Computed values

r2SCAN+rVV10 run on Tl3Ce3GeS8 (No. 166) finished: μ_Ce = 0.40 μ_B
DFT (r2SCAN) run on ScHf2Si2 (No. 127) finished: μ_Sc = 0.16 μ_B, μ_Hf = 0.09 μ_B
DFT (r2SCAN) run on ZrTiNi2Ge4 (P4mm) finished: μ_Zr = 0.06 μ_B, μ_Ti = 0.18 μ_B, μ_Ni = 0.46 μ_B
r2SCAN+U+rVV10 run on FeSnF6·6H2O (R-3) finished: μ_Fe = 3.52 μ_B
DFT (r2SCAN) run on Sc4CuAuC2 (No. 187) finished: μ_Cu = 0.04 μ_B
DFT (r2SCAN) run on CuRuF5 (No. 44) finished: μ_Cu = 0.44 μ_B, μ_Ru = 0.90 μ_B
DFT (r2SCAN) run on Co5Pt (No. 38) finished: μ_Pt = 0.40 μ_B
DFT (r2SCAN) run on HfRuPtCu (No. 47) finished: μ_Ru = 0.35 μ_B, μ_Pt = 0.04 μ_B, μ_Cu = 0.04 μ_B